Simulation summary

Hf₃ZrS₄Se₄ [P2/m, monoclinic], Va(Hf)[0] (site 2 of 3), 24-atom supercell, referenced to the pure elements by MACE-MPA-0 (machine-learned potential) (remark: doubtful: it includes the strain energy of another functional's geometry) => ΔEf 6.4 eV
ZrReSe4 [C2/m] by r2SCAN+rVV10 => heat of formation -0.8 eV/atom
In₂O₃ [C2/m, monoclinic] by GGA-PBEsol => heat of formation -1.6 eV/atom; vs lab value: In2O3 (bixbyite, Ia-3): formation enthalpy = -926 kJ/mol
Hf₅In₃, slab cut parallel to the (110) plane, film thickness ~11 Å, {100}-oriented with respect to the parent cubic axes, Mg in place of the outermost In by HSE => near-Fermi-level density of states (DOS, window half-width ≈ 0.2 eV) 0.839 states/eV per atom
TiCu₃S₄ [I4̄2m, tetragonal] by GGA-PBEsol => near-Fermi-level density of states (DOS, window half-width ≈ 0.4 eV) 0.707 states/eV per atom
ZrS2Br2 [P-1], sheet, 4 layers by HISS (remark: doubtful: the cell may not be fully relaxed) => calculated minimum direct band gap 2.739 eV, harmonic average of the effective mass of holes over crystal directions 2.401 m_0
PtZnIn [F4̄3m, cubic], (110)-oriented surface, 10.9 Å thick by HSE (remark: doubtful: it includes the strain energy of another functional's geometry) => specific surface energy 0.9 J m-2
MnCoGe [P6̄2m, hexagonal] by r²SCAN (remark: doubtful: it relaxed to a cell whose proportions differ from the given one's by over 8%) => cell volume per atom 13 Å³ per atom
ScTiSnN [P6₃mc, hexagonal], (101̄0)-oriented surface, 13.7 Å thick by HSE => calculated energy gap 0.0 eV
Rh₅CoAl₄, slab cut parallel to the (110) plane, approximately 8 Å thick, with Cu on the outermost Al sites by GGA-PBEsol => near-Fermi-level density of states (DOS, window half-width ≈ 0.2 eV) 0.875 states/eV per atom, spin polarization near EF -14.28 %, maximum local spin moment 2.132 μB
Ba₂Hg [I4/mmm, tetragonal], Au(Hg), 1 out of 9 by GGA-PBEsol => substitutional energy -0.1 eV
Ga₄N₃P, slab cut parallel to the (112̄0) plane, ≈8-Å-thick layer, indices in the ordered crystal's lattice basis by GGA-PBEsol => CBM depth below vacuum 4.4 eV